formula, symmetry, system, functional, result
orthorhombic Cd3Zn2S2Te3, "Imm2, no. 44", "(1 0 0) slab, 4.3 Å film", r²SCAN, ionisation energy 5.28 eV
Ir2O2F3, -, "(001) film, about 11 Å thick (on the ordered crystal's own axes), with Br for the outermost F", r²SCAN, spin polarisation in the vicinity of the Fermi level -10.41 %; highest spin magnetic moment among all atomic sites 0.970 Bohr magnetons
cubic Rh2NiGe, "Fm-3m, no. 225", -, MACE-MPA-0 (machine-learned potential), minimum optical phonon frequency ω_min at the Γ point (imaginary modes negative) 162.6 cm^-1
tetragonal Fe5Co4, "I4/mmm, no. 139", -, MACE-MPA-0 (machine-learned potential), C44 135.8 GPa; Poisson's ratio (Voigt–Reuss–Hill average) 0.303; longitudinal sound velocity vl (polycrystalline) 6.462 km/s; transverse wave speed cT in a polycrystalline solid 3.438 km/s; Debye temperature from elastic wave velocities 504.2 K